| Compound | Space group | Case | Functional | Remark | Result |
|---|---|---|---|---|---|
| AgS₂ | Fmmm | Cu on the Ag site, site fraction 1/10 | LDA | doubtful: it includes the strain energy of another functional's geometry | substitution energy -0.21 eV |
| Sr₄NiO₆ | R3̄c | neutral Ni-site vacancy, cell size N_atoms = 44 | r2SCAN | - | net spin moment of the cell 4 μB; largest spin moment on one atom 0.518 μB |
| Ru₅Rh (101̄0) | R32 | 4.0 Å thick layer | r²SCAN+D3(BJ) | - | work function 4.41 eV |
| HfZr₂Co₄Si₄ | Imm2 | - | r2SCAN | - | density of states within about 0.4 eV of the Fermi level 0.636 states/eV per atom; energy of mixing from Hf3Co4Si4 and Zr3Co4Si4 in the Immm structure -7.820 meV/atom |
| Ca₂RhAgN | P4/mmm | - | r2SCAN | - | density of states within about 0.4 eV of the Fermi level 0.366 states/eV per atom; shear modulus (Hill average) 42.90 GPa; Young's modulus (Hill average) 109.5 GPa; elastic constant C11 126.0 GPa; elastic constant C12 23.69 GPa; elastic constant C13 48.69 GPa |
| ScPdP | P31m | Ag on the Pd site, site fraction 1/9 | r²SCAN+SOC | doubtful: it includes the strain energy of another functional's geometry | substitution energy 1.50 eV |
| ordered Mg₁.₅Zn₀.₅In | P4/mmm | - | r2SCAN | - | lattice constant a 3.148 Å; lattice constant c 12.67 Å |
| Ti₂WAl | P4/mmm | neutral Al-site vacancy, relative to the pure elements, supercell of 32 atoms | PBEsol | - | defect formation energy 3.06 eV |
| CaMgCu₂P₂ (112̄0) | P3̄m1 | 7.9 Å thick layer | r2SCAN | - | surface energy 0.94 J/m2 |
| TaWC₂ | P6̄m2 | - | r2SCAN | - | lattice constant a 2.972 Å; lattice constant c 11.43 Å; density 14.78 g/cm³; mean distance to the nearest neighbour 2.210 Å; shortest distance between two atoms 2.186 Å |
| BiSF (112̄0) | P6₃mc | 6.0 Å thick layer | HISS | - | electron affinity 3.07 eV |
| ZrTi3N2 | Amm2 | (010) surface, 3.5 Å film | r2SCAN | - | density of states within about 0.2 eV of the Fermi level 0.778 states/eV per atom |
| Ta₃Nb₂C₂N₃ | P3m1 | Zr on the Ta site (site 1 of 3), site fraction 1/12 | SOGGA11 | - | density of states within about 0.4 eV of the Fermi level 0.459 states/eV per atom |
| MnGeCl₄ | C2/m | ultrathin sheet, 1L | r²SCAN+rVV10 | - | mean distance to the nearest neighbour 2.560 Å; height between the outermost atoms 2.893 Å; lattice constant a 3.746 Å; lattice constant b 6.599 Å |
| Rh₈Co (001) | I4/mmm | 3.7 Å thick layer | r2SCAN | not the ground state; doubtful: it includes the strain energy of another functional's geometry | surface energy 2.44 J/m2 |
| YScPd₂ | - | (110) surface slab, around 7 angstroms thick, outermost palladium swapped out for nickel | PBEsol | - | work function 3.36 eV |